Calculated properties

1. Ge2C3 in R3m: rev-vdW-DF2 formation enthalpy 0.79 eV atom⁻¹